Computed values

1. ordered In0.5Ga1.5BSb3 (space group P3m1): PET-OMAD-S (machine-learned potential) formation energy 0.22 eV atom⁻¹
2. Tm3Mn2Ni11C2 (space group Cmmm): DFT (PBE) formation energy -0.28 eV atom⁻¹
3. HfNbSi2 (space group Pmc21): DFT (PBE) formation energy -0.68 eV atom⁻¹
4. Mg7Hf (space group Fm-3m): r2SCAN+rVV10 (remark: doubtful: it includes the strain energy of another functional's geometry) formation energy 0.11 eV atom⁻¹
5. MgSn3 (space group P63/mmc): PBE+D3 formation energy -0.05 eV atom⁻¹
6. In2FBr (space group P4/mmm): PET-MAD-S 1.6 (machine-learned potential) formation energy -1.04 eV atom⁻¹
7. ordered Ga0.5Al1.5O3 (space group Cm): DFT (PBE) formation energy -2.70 eV atom⁻¹
8. Ge7Si5 (space group P3m1): DFT (PBE) formation energy 0.02 eV atom⁻¹